Computed values

HSE06 hybrid DFT gives Sc4FeGa3 in #123 a density of electronic states g(E) within roughly 0.4 eV on either side of the Fermi level of 0.252 states/eV per atom.